Hg₄SSe₃ (space group #8) by PET-MAD-S 1.6 (machine-learned potential) -> atomic volume 29 Å³/atom